Calculations on SiH2Cl2 adsorbed on Si-terminated NbSi2(10-12) with 13.7 × 10¹⁴ atoms/cm² of predeposited Si (1.53 nm² surface supercell) with rev-vdW-DF2 (remark: the layer has a lower arrangement that the search missed) yield a longest chlorine-silicon bond length in the adsorbate of 2.07 Å and an intramolecular Si–H bond length of the adsorbed species of 1.48 Å. With r²SCAN, we obtain for the oxygen vacancy neighboring a substitutional barium impurity at the hafnium site in baddeleyite-type HfO2 (O site in a shell of 3 Hf, mean radius 2.08 Å, charge states -1 and -2 with net moments of 1 μB and 0 μB respectively) (remark: such values missed their lab check) a relaxation energy in charge state -1, from the equilibrium geometry of charge state -2 of 0.87 eV, a Huang–Rhys factor S for relaxation in charge state -1 from the geometry of charge state -2 of 26, an effective harmonic phonon energy of the q = -1 potential energy curve in the -1/-2 configuration coordinate diagram of 26 meV, a relaxation energy in charge state -2, from the equilibrium geometry of charge state -1 of 0.76 eV, a Huang–Rhys factor S for relaxation in charge state -2 from the geometry of charge state -1 of 23 and an effective harmonic phonon energy of the q = -2 potential energy curve in the -1/-2 configuration coordinate diagram of 24 meV. Calculations on the aqueous cleavage of the Si-Ge bond of Si(OH)2-Ge on an edge of a ten-atom cage cut from silicon and capped with H, as on a (100) face, with Si elsewhere (a cluster model of SiGe) by F⁻ (associative attack at 1 molar etchant, with 3 more water molecules included explicitly) with ωB97M-V/SMD//B3LYP-D4 (remark: this method missed its lab check) yield an electronic energy of the reactant complex relative to the isolated reactants of -63.3 kJ/mol, an electronic energy change from the separated reactants to the first transition state (forming the Si-F bond) of -41.8 kJ/mol, an Eel(INT1, adduct) − Eel(separated reactants) of -64.1 kJ/mol, an Eel(TS2, Si–Ge cleavage) − Eel(separated reactants) of -64.7 kJ/mol, an electronic energy change from the isolated reactants to the second intermediate (bond cleaved, center bearing a new group) of -81.2 kJ/mol and an electronic energy of the third transition state (hydrogen transfer) with respect to the separated reactants of -48.1 kJ/mol. With HSE06 on r²SCAN geometries, we obtain for an O atom (bonded to 3 In and 1 Ga; to 2 In and 1 Ga without the defect; 3.38 Å from the defect) at an O vacancy with one H 2.1 Å away (charge -1; as H on metal; the missing O was bonded to 3 In and 1 Zn; the metals nearest to the vacant site are Zn at 1.7 Å, In at 1.7 Å, In at 2.1 Å, In at 2.6 Å and Zn at 3.6 Å) in amorphous oxide with a metal composition of In:Ga:Zn = 2:1:2 (remark: such values missed their lab check; a learned potential made the glass; it may ionize in a larger cell; metals trap two of the electrons, and in HSE06 such forms are almost never as stable as charge +1) a C_Q(¹⁷O) of 2.68 MHz. With r²SCAN, we obtain for an In atom (bonded to 6 O; 3.18 Å from the defect) at an O vacancy holding two H (charge +2; as one H on metal and a hydroxyl; the missing O was bonded to 3 In and 1 Ga; nearest metals Ga at 2.0 Å, In at 2.1 Å, In at 2.2 Å, In at 2.4 Å and In at 3.6 Å) in In-Ga-O in the amorphous phase (In:Ga at. ratio 3:1) (remark: such values missed their lab check, which had only other elements; a learned potential made the glass) a ¹¹⁵In nuclear quadrupole coupling constant (C_Q) of 153 MHz and a ηQ of 0.31. Calculations on aq. HO2⁻ oxidation of GeH(OH)2-SiH3 (Ge-Si bond, cluster model for SiGe) (3 additional explicit water molecules, 1 M etchant, stepwise oxidation) with ωB97M-V/SMD//B3LYP-D4 (remark: this method missed its lab check; the change with temperature is unreliable; ωB97M-V's barriers for Ge and SiGe are far above those from measured etch rates) yield a largest free energy barrier at 80 °C measured from the reactants or any preceding on- or off-pathway minimum of 46.1 kJ/mol and a log10 of the Eyring rate constant per bond (s⁻¹) at 80 °C and 1 M etchant of 6.0. Calculations on gaseous Co(SiClF2)Cl with ωB97M-V//ωB97X-D3(BJ) (remark: a ground state's spin is unsure) yield a ground-state spin multiplicity of 4. With r²SCAN, we obtain for an O atom (bonded to 2 In, 1 Ga and 1 Zn; to 1 In, 1 Ga and 1 Zn without the defect; 2.73 Å from the defect) at an O vacancy (charge +2; the missing O was bonded to 1 In and 2 Ga; nearest metals Ga at 1.7 Å, In at 2.4 Å, Ga at 2.9 Å, Ga at 3.0 Å and In at 3.4 Å) in amorphous oxide with a metal composition of In:Ga:Zn = 3:2:1 (remark: not checked against measurements; a learned potential made the glass; includes a lasting rearrangement of the glass; without the cell's charged background, about 0.2 eV higher per unit of positive charge; with the core hole its sign may differ) an O 1s XPS binding energy shift (initial-state approximation) referenced to the mean of all O sites in the defect-free film of 0.13 eV and a ΔEB(O 1s, initial state) with respect to the same site in the defect-free cell of 0.34 eV.